Simulation summary

| compound | space group | system | method | vacuum work function [eV] | lab value |
|---|---|---|---|---|---|
| monoclinic TaW₆(001) | C2/m, No. 12 | 14.0 Å film | DFT (PBEsol) | 4.2 | - |
| orthorhombic Sb₂Te₃(010) | Immm, No. 71 | 9.4 Å film | DFT (PBEsol) | 4.3 | Sb2Te3 (R-3m): work function = 4.45 eV |
| orthorhombic CoAgSn₂(010) | Pmn2₁, No. 31 | 6.9 Å film | DFT (PBE) | 4.4 | - |
| orthorhombic PdNiSi₂(010) | Pmn2₁, No. 31 | 10.7 Å film | DFT (PBEsol) | 4.8 | - |
| 6R-CaSi2 | R-3m | (11-20) surface, 7.7 Å film | r2SCAN meta-GGA | 3.5 | - |
| Pd(110) | - | 8.2 Å film | DFT (PBEsol) | 4.9 | work function = 5.2 eV (single crystal, (110) face, photoemission) |
| MnP-type PdGe | Pnma | (010) surface, 5.4 Å film | r2SCAN meta-GGA | 4.5 | - |
| TaNbC2 | P-6m2 | (11-20) surface, 9.1 Å film | RPBE | 3.8 | - |
| orthorhombic NiCu₂(100) | Immm, No. 71 | 6.2 Å film | DFT (PBEsol) | 4.6 | - |
| trigonal FeNiCu(112̄0) | P3m1, No. 156 | 6.2 Å film | r2SCAN meta-GGA | 4.2 | - |
| rocksalt YS(001) | Fm3̄m, No. 225 | 16.6 Å film | DFT (PBE) | 2.4 | - |
| tetragonal GaSb(100) | I4̄m2, No. 119 | 13.9 Å film | DFT (PBE) | 4.2 | GaSb (F-43m): work function = 4 eV (single crystal, (100) face, p-type) |